DFT results

InAlPSb (Pmm2) by GGA-PBE → calculated band gap 0.17 eV